Simulation summary

RPBE run on boundary diffusion of Ag in hcp Ru along the (11-22)[1-100] symmetric tilt boundary (remark: the same calculation in r2SCAN missed its lab check) finished: energy barrier for migration along [1-100] of the pair formed by Ag on a Ru site and a Ru vacancy = 2.04 eV, energy barrier for migration along [11-2-3] of the pair formed by Ag on a Ru site and a Ru vacancy = 1.56 eV